DFT results

Zr4Se2Te3S3 (Cm); rVV10; formation enthalpy: -1.3 eV/atom